We ran rev-vdW-DF2 on the clean m-HfO2(-111) surface with an adsorbed Mo_3 cluster (lowest form found, unreacted with the surface) (remark: the same calculation in r2SCAN+rVV10 missed its lab check; a much lower form may have been missed; rests on an intact structure that is metastable against reacting with the surface; the flat form isn't level) and found that its binding energy per atom relative to isolated adatoms (positive = bound) is 2.52 eV and its E_detach (one atom to an isolated adatom) is 3.30 eV.